DFT results

At the optB88-vdW//rev-vdW-DF2 level, Ti(cyclo[CCHCHCHCH])Cl3 adsorbed on Si/Ti-terminated C54-TiSi2(131) (axes a < b < c) (remark: the same calculation in rev-vdW-DF2 missed its lab check; an adsorbate's ring lies on the surface, and has nearly left its metal; close to its periodic image, so may depend on the cell's size; some starts fell apart, so it may be short-lived) shows an energy of formation from Ti(s), CH4(g), HCl(g) and H2(g) of -1.68 eV.
According to r²SCAN+rVV10//rev-vdW-DF2, CCCH2CHC(O)O adsorbed on the Ir (100) facet (remark: the same calculation in rev-vdW-DF2 missed its lab check) has an energy of formation from CH4(g), H2O(g) and H2(g) of 5.48 eV.
At the HISS level, a single O vacancy near where Al2O3 meets the In-terminated (001) face of InAs (1.1 Å into the amorphous Al2O3 from interface 2, the lower cation-terminated (001) face of InAs against Al2O3, at a site bonded to 2 Al + 1 In, Fermi level at the VBM of InAs, against O2 molecules) (remark: one site in one model; not converged with the cell's size; a lower structure may be missing; not checked against measurements) shows a formation energy of the +2 charge state of 3.14 eV.
According to r²SCAN+rVV10//rev-vdW-DF2, cyclo[C(CH3)(SiCl)CHCHCHCH] adsorbate on Si-terminated ZrSi2(021), Miller indices for c < a < b (remark: the same calculation in rev-vdW-DF2 missed its lab check) has a ΔE_form (ref. CH4(g), SiH4(g), HCl(g), H2(g)) of 5.29 eV.